DFT results

| Compound | Space group | Case | Theory | Lattice parameter a [Å] | b-axis lattice constant [Å] | c [Å] | Volumetric mass density [g/cm3] | avg. NN distance r$_{NN}$ [Å] |
|---|---|---|---|---|---|---|---|---|
| CoPt$_3$ | C2/m | parallel magnetic moments | DFT (PBEsol) | 4.700 | 2.713 | 8.978 | 18.98 | 2.613 |